crystal & case & functional & remark & activation barrier from the adsorbed state [eV] \\
\hline
clean molybdenum (110) surface & reaction Mo(PhEt)2 → C16H19Mo* + H* (by C-H scission; Mo(PhEt)2 = bis(ethylbenzene)molybdenum) at a full inhibitor layer of bis(dimethylamino)dimethylsilane (bound by SiMe2(NMe2)2 → SiC6H17N2* + ½ H2; 2.0 per nm²), less one molecule per cell,, surface cell area 1.54 nm² & rev-vdW-DF2//r2SCAN+rVV10 & not checked against measurements; a spectator ligand has slipped on or left its metal & 0.03 \\